Computed values

r2SCAN gives Ni4Rh (I4/mmm) a K_0 of 224 GPa. r2SCAN predicts that B3 AlSb has a K_0 of 56 GPa. Experimentally, AlSb (F-43m) has a bulk modulus of 58.2 GPa (zincblende). r2SCAN+U gives Ba2Ag2VF12 (barium silver vanadium fluoride) (P-1, no. 2) a K_0 of 42 GPa. r2SCAN predicts that PbGa2O4 (lead gallium oxide) (Ama2, no. 40) has a K_0 of 67 GPa. r2SCAN gives Cs3Mg2H7 (cesium magnesium hydride) (I4/mmm, no. 139) a K_0 of 21 GPa. r2SCAN+rVV10 gives La2SnSe5 (lanthanum tin selenide) (Pbam, no. 55) a K_0 of 71 GPa. r2SCAN predicts that Ga8O5(BO4)(BO3)3 (Cm, no. 8) has a K_0 of 145 GPa. r2SCAN+rVV10 gives La4SbSe3 (I4/mmm, no. 139) a K_0 of 70 GPa. r2SCAN gives Ba2Sb2O7 (Imma) a K_0 of 139 GPa. r2SCAN gives NdZnAsO (P4/nmm) a K_0 of 79 GPa. r2SCAN+rVV10 gives AlSiCN (P3m1, no. 156) a K_0 of 219 GPa. r2SCAN+rVV10 gives K2Cu(C2O4)2·4H2O (P21/c, no. 14) a K_0 of 26 GPa. r2SCAN predicts that AgZn2AlO4 (silver zinc aluminum oxide) (I-42m, no. 121) has a K_0 of 140 GPa. r2SCAN+rVV10 predicts that ordered Sb2Se0.75S2.25 (P-1, no. 2) has a K_0 of 29 GPa. r2SCAN gives CaRhZn3 intermetallic (P4/nmm, no. 129) a K_0 of 66 GPa. PBEsol predicts that Ti4As3 (titanium arsenide) (I-43d, no. 220) has a K_0 of 146 GPa.